DFT results

| compound | case | method | remark | initial-state O 1s binding-energy shift (relative to its element's mean in the defect-free film) [eV] | initial-state O 1s binding-energy shift (relative to the same atom without the defect) [eV] |
|---|---|---|---|---|---|
| amorphous InGaZnO4 of low density (4.75 g/cm³) | O atom (bonded to 1 In, 1 Ga and 1 Zn; 3.37 Å from the defect) at interstitial H (charge +1; as a hydroxyl; nearest metals Ga at 2.4 Å, In at 2.6 Å, Zn at 2.8 Å, Ga at 3.2 Å and Zn at 3.3 Å) | r²SCAN | not checked against measurements; a learned potential made the glass; without the cell's charged background, about 0.2 eV higher per unit of positive charge; with the core hole its sign may differ | 0.25 | 0.07 |